Computed values

BEEF-vdW on rev-vdW-DF2 geometries gives an ordered monolayer of the thiol C10H5F17S (R-SH → RS* + H*, R = 1H,1H,2H,2H-perfluorodecyl, H* on a surface anion) on pristine α-Al₂O₃(0001) (1-molecule cell, 2.56 molecules/nm²) (remark: not checked against measurements) a reaction energy per molecule (from the uncoated surface and the gas, negative if favourable) of -2.03 eV.

PBEsol predicts that wurtzite-structure AlN containing 8.33 at.% zinc and 8.33 at.% hafnium relative to total cations ((0001) film, biaxial strain ε = -1%, one quasi-random cation arrangement in an Al₄₀Zn₄Hf₄N₄₈ cell) (remark: the same calculation in r2SCAN+rVV10 missed its lab check) has an electromechanical coupling kt² of 7.5 %.

LAK on r²SCAN geometries predicts that an H atom (neighbours Zn at 1.83 Å (which has 5 O), In at 2.44 Å (5 O); nearest O at 2.24 and 2.49 Å) with the most spin in its sphere at interstitial H (charge 0; as H on metal; nearest metals Zn at 1.8 Å, In at 2.4 Å, Ga at 2.7 Å, In at 3.0 Å and Ga at 3.1 Å) in amorphous indium gallium zinc oxide with an atomic ratio of In:Ga:Zn = 10:1:1 (remark: a learned potential made the glass; this form is never the stable one in HSE06) has a net s spin on the atom (in its PAW sphere) of 0.267 electrons.

PBEsol gives antisite mixing between the sublattices of scandium trialuminide (space group No. 221) (LRO parameter 0.74, ordered = 1, random = 0) a typical distance from Sc to the nearest Sc of 3.03 Å, a typical distance from Sc to the nearest Al of 2.85 Å and a typical distance from Al to the nearest Al of 2.85 Å.

r²SCAN+rVV10 predicts that the etch step (*N)2SiF2 + HF(g) → (*N)SiF3 + *NH (HF breaking the Si-N back bond; once the site has reacted with 1 HF) on a-Si₃N₄ (4.3 F nm⁻², 4.3 NH nm⁻²) (cleavage of the 1.72 Å bond of the Si initially coordinated by F at 1.58 and 1.58 Å and N at 1.72 and 1.74 Å, cell area 1.16 nm²) (remark: one patch of a glass that a learned potential made; one site of one small amorphous model; the surface is metastable, as it has a lower form) has a Si-F distance at the transition state (a bond that the reaction forms) of 2.01 Å, a N-H distance at the transition state (a bond that the reaction forms) of 1.26 Å, a F-H distance at the transition state (a bond that the reaction breaks) of 1.18 Å, a Si-N distance at the transition state (a bond that the reaction breaks) of 1.86 Å and a lower bound on the transition state's imaginary frequency of 735 cm-1.

rev-vdW-DF2//r²SCAN+rVV10 predicts that the reaction O-[C8H11O2Si]* + Ru(EtCp)2 → O-Ru(EtCp)* + [C8H11O2Si]EtCp (Ru(EtCp)2 = bis(ethylcyclopentadienyl)ruthenium) at a full inhibitor layer of trimethoxy(phenyl)silane (bound by SiPh(OMe)3 + H* → SiC8H11O2* + CH4O; 2.1 per nm²) on non-crystalline SiO₂ with 4.1 surface OH groups per square nanometer (in-plane cell area 1.45 nm²) (remark: not checked against measurements; one patch of a glass that a learned potential made; the slab has a lower form) has a reaction energy (from the separated reactants to the adsorbed products) of 2.12 eV.

r²SCAN+rVV10 gives a Cl atom (in ClMoO2; bonded to Mo) of the adsorbed product of the step O-H* + MoO2Cl2 → O-MoO2Cl* + HCl on OH-covered 4H-SiC (0001) face (one OH per topmost silicon atom) (adsorption density 1.02 nm⁻²) (remark: an idealized termination; the product may have lower forms) a bond length Cl-Mo of 2.34 Å and a height above the adsorbate-free surface's top heavy atom of 2.5 Å.

DD-PBE0 predicts that hydrogen interstitial defect in amorphous In-Ga-Zn oxide of metal composition In:Ga:Zn = 1:1:2 (sample-averaged) (remark: a learned potential made the glass; the activation energy is too high, to judge by measurements) has a long-range migration barrier from the deepest site (charge +1) of 1.28 eV.

r²SCAN ΔSCF on r²SCAN+rVV10 geometries gives a surface Mg atom (bonded to 5 O, and to N of the adsorbate; 0.1 Å above the adsorbate-free surface's top heavy atom; one of 2 alike) beside intact adsorbed N2H4 on clean (100) surface of MgO (adsorption density 0.71 nm⁻²) (remark: its calibration, in a metal, may not carry over) a core-level Mg 2p3/2 binding energy (from the vacuum level of the adsorbate-free surface, calibrated to one measured line) of 53.76 eV.

r²SCAN-D4//ωB97X-D3(BJ) gives the reaction SeH(NH₂)(g) + e⁻ → Se(NH₂)⁻(g) + H(g) (remark: not checked against measurements) a thermochemical threshold energy at 0 K of 1.44 eV.

r²SCAN with HSE06 band edges gives an Ar interstitial defect in zirconium dioxide (space group No. 29) (remark: the carriers may be the host's own; a lower state may be missing; a charge may not be stable; the host's gap may be too narrow; the carriers probably lie mostly on the host's atoms; the guest may have taken a host atom's site) a transition level above valence band (+3/+2) of 0.60 eV and a transition level below conduction band (+3/+2) of 4.90 eV.

optB88-vdW//rev-vdW-DF2 gives Ta(NH₃)Br₅* dissociation to Ta(NH₂)Br₅* + H* over ε-TaN(101̄1) with N termination (remark: the same calculation in rev-vdW-DF2 missed its lab check) an activation barrier from the adsorbed reactant of 0.36 eV.

r²SCAN predicts that an O atom (bonded to 2 In and 1 Ga; 3.27 Å from the defect) at interstitial H (charge +1; as a hydroxyl; nearest metals In at 2.4 Å, In at 2.6 Å, Ga at 2.7 Å, In at 3.1 Å and In at 3.3 Å) in amorphous indium gallium zinc oxide with an atomic ratio of In:Ga:Zn = 2:2:1 (remark: such values missed their lab check; a learned potential made the glass; includes a lasting rearrangement of the glass) has a quadrupole coupling C_Q of ¹⁷O of 4.80 MHz and a field-gradient asymmetry η of 0.21.

binary-encounter-Bethe (BEB) theory on Hartree-Fock orbitals with an ωB97M-V threshold predicts that gaseous Sb(OEt)3 (name: triethoxoantimony) (remark: not checked against measurements) has a total electron-impact ionization cross section at 10 eV of 0.0755 Å², a total electron-impact ionization cross section at 12 eV of 0.409 Å², a total electron-impact ionization cross section at 15 eV of 2.08 Å², a total electron-impact ionization cross section at 20 eV of 6.87 Å², a total electron-impact ionization cross section at 30 eV of 14.7 Å² and a total electron-impact ionization cross section at 50 eV of 21.7 Å².

r²SCAN+rVV10//rev-vdW-DF2 predicts that the reaction Al(C₂H₅)₃Cl* + Rh(CO)₂* → Al(C₂H₅)₂Cl* + Rh(C₂H₅)(CO)₂* on the Al/Rh-terminated RhAl(110) surface (remark: the same calculation in rev-vdW-DF2 missed its lab check; only an estimate, as no saddle converged) has an activation barrier from the separately adsorbed reactants of 0.62 eV.

RPBE//r²SCAN+rVV10 predicts that the reaction HfCp2Cl2 → Hf(C5H5)2Cl* + Cl* (HfCp2Cl2 = dichlorobis(cyclopentadienyl)hafnium) on bare C54-phase TiSi₂(001) (in-plane cell area 1.57 nm²) (remark: r2SCAN+rVV10 missed its lab check on barriers; the adsorbed molecule has a nearly broken bond; the slab has a lower form) has an activation barrier (from the adsorbed state) of 0.22 eV.